With harmonic transition-state theory on r²SCAN+rVV10//rev-vdW-DF2, we obtain for the reaction Al(CH3)* + H* → Al* + CH4* on Al/Cu-terminated η2-CuAl(001) (axes b < c < a) (remark: the same calculation in rev-vdW-DF2 missed its lab check on barriers) a log10 of the reverse rate constant in s⁻¹ at 300 °C, per site at unit coverages of -0.2.

Calculations on CH3CH2I* → CH2CH2I* + H* on acac-precovered Ir(111) (3.1 acac/nm²) (1.61 nm² cell, acac: acetylacetonate) with harmonic transition-state theory on rev-vdW-DF2 (remark: this method missed its lab check on clean surfaces' barriers; the layer rearranges into a higher form than its reference, and a lower one may exist; an adsorbed state may be short-lived; the layer rearranges into a lower form than its reference; the layer has a lower arrangement that the search missed; the barrier may be too high, as the path starts above the reactants' lowest state; the search may have missed a lower arrangement of the layer) yield a log10 of the reverse rate constant in s⁻¹ at 300 °C, per site at unit coverages of 1.3.

Calculations on scission of surface-bound Ti(HI)(NH)I3 into surface-bound Ti(NH)I3 and HI on the N/Ti termination of TiN(100) with harmonic transition-state theory on rev-vdW-DF2 (remark: this method missed its lab check on barriers; a lower minimum than the products' lies just after the saddle) yield a log10 of the reverse rate constant in s⁻¹ at 300 °C, per site at unit coverages of 11.4.

With harmonic transition-state theory on rev-vdW-DF2, we obtain for the reaction SiH4* → SiH3* + H* on Ni-terminated δ-Ni2Si(100) (axes b < a < c) precovered with 5.7 CO per nm² (1.05 nm² cell) (remark: this method missed its lab check on clean surfaces' barriers; the layer rearranges into a higher form than its reference, and a lower one may exist; no saddle was found on the path) a log10 of the reverse rate constant in s⁻¹ at 300 °C, per site at unit coverages of 13.1 and a log₁₀ of the reaction probability per gas-surface collision at 300 °C, without blocking by the layer of 0.0.